{"formula": "low-density amorphous InGaZnO4 (5.53 g/cm³)", "case": "In atom (neighbours O at 2.07, 2.14, 2.17 and 2.30 Å; H at 1.82 Å; nearest metal Ga at 2.96 Å; 1.82 Å from the defect) at an O vacancy holding one H (charge +1; as H on metal; the missing O was bonded to 2 In and 1 Ga; nearest metals In at 2.1 Å, In at 2.2 Å, Ga at 2.9 Å, Zn at 3.8 Å and Zn at 4.1 Å)", "xc": "LAK ΔSCF on r2SCAN geometries", "remark": "not checked against measurements; a learned potential made the glass; without the cell's charged background, about 0.2 eV higher per unit of positive charge", "In 3d core-level binding energy shift relative to the In average in the defect-free film [eV]": 0.56}